Simulation summary

La₃NiCu₃ intermetallic in C2/m, (100) surface plane, 10.0 Å film | HSE12s | work function 3.03 eV
TiV2N in P4/nmm, (100) surface, 9.0 Å film | DFT (r2SCAN) | work function 3.49 eV